| Formula | Symmetry | System | Theory | Result | measured |
|---|---|---|---|---|---|
| CuI | P4/nmm | - | vdW-DF-cx | formation energy from the elements -0.10 eV/atom | CuI (F-43m): formation enthalpy -67.8 kJ/mol (298.15 K) |
| rhombohedral NaFeS2 | #166 | - | r²SCAN | site magnetic moment (max.) 3.79 Bohr magnetons; saturation magnetisation μ_0M_s 0.00 T; energy gain of the FM state over the most stable alternative spin configuration -92 meV per magnetic atom | - |
| tetragonal OsO2 | #87 | compare: structure | PBE against the same structure | energy with respect to the lower-energy polymorph reported for the trial (PBE) 85 meV/atom | - |
| Cs2AgGaBr6 | I-42m | - | HSEsol | mean atomic volume 40.6 Å³/atom | - |
| BiIn2Te2 | R-3m | - | HSE06 | theoretical VBM–CBM gap 0.25 eV | - |
| spinel MnFe2O4 | - | - | r²SCAN+U | magnetic moment 0.71 μ_B/atom | saturation moment per atom 0.643 μB (spinel) |
| monoclinic CdNi2O3 | #11 | - | r²SCAN+U | site magnetic moment (max.) 1.68 Bohr magnetons; saturation magnetisation μ_0M_s 0.00 T; energy gain of the FM state over the most stable alternative spin configuration -42 meV per magnetic atom | - |
| monoclinic Co2O3 | #12 | - | r²SCAN+U | G 63.4 GPa; Young's modulus 166 GPa | - |